compound & case & functional & remark & mean tilt of the tails from the surface normal [degrees] \\
\hline
clean Pd(111) & ordered monolayer of the phosphonic acid C6H7O3P (R-PO(OH)2 → RPO3H* + ½ H2, R = phenyl), surface density 4.36 molecules per nm², 2 in each cell & rev-vdW-DF2 & this kind of calculation missed its lab check; r2SCAN+rVV10's magnetism here may be an artefact; such tilts were far too large; without spin, though the layer may be magnetic & 10 \\
clean Ag(111) & ordered monolayer of the alkyne C6H10 (R-C≡CH → RCC* + ½ H2, R = butyl), surface density 3.97 molecules per nm², 2 in each cell & rev-vdW-DF2 & this kind of calculation missed its lab check; such tilts were far too large & 65 \\
bare NiAl(110) & ordered monolayer of the thiol C6HF5S (R-SH → RS* + ½ H2, R = pentafluorophenyl), 4.33 molecules per nm², 2 per cell & rev-vdW-DF2 & this kind of calculation missed its lab check; such tilts were far too large & 3.5 \\
bare rutile TiO2(110) & ordered monolayer of the phosphonic acid C11H26NO3P (R-PO(OH)2 → RPO3H* + H*, R = 11-aminoundecyl, H* on a surface anion), 5.23 molecules per nm², 2 per cell & rev-vdW-DF2 & this kind of calculation missed its lab check; sensitive to the slab's thickness; such tilts were far too large; not every molecule is bonded to the surface; protons moved, so the layer isn't quite the equation's product & 24 \\
H-capped Ge(111) (every first-layer Ge bearing a single H) & ordered monolayer of the alkyne C8H6 (Ge-H* + R-C≡CH → Ge-CH=CHR*, R = phenyl), surface density 3.61 molecules per nm², 2 in each cell & rev-vdW-DF2 & this kind of calculation missed its lab check; such tilts were far too large & 10 \\
unmodified GaN (10-10) surface & ordered monolayer of the phosphonic acid C11H26NO3P (R-PO(OH)2 → RPO3H* + H*, R = 11-aminoundecyl, H* on a surface anion), surface density 2.43 molecules per nm², 2 in each cell & rev-vdW-DF2 & this kind of calculation missed its lab check; such tilts were far too large; protons moved, so the layer isn't quite the equation's product & 64.5 \\
pristine (010) surface of β-Ga2O3 & ordered monolayer of the sulfonic acid C4H10O3S (R-SO3H → RSO3* + H*, R = butyl, H* on a surface anion), surface density 4.37 molecules per nm², 3 in each cell & rev-vdW-DF2 & this kind of calculation missed its lab check; such tilts were far too large & 30.3 \\